{"compound": "diffusion of the interstitial Cl along the Σ7 (21-30) twin boundary in WC-type TaN", "method": "DFT (PBEsol)", "remark": "not checked against measurements; the defect's lowest form includes an antisite, and might come apart; some host atoms leave their sites in the lowest form", "point-defect segregation energy from bulk TaN (negative if exothermic) [eV]": -8.40}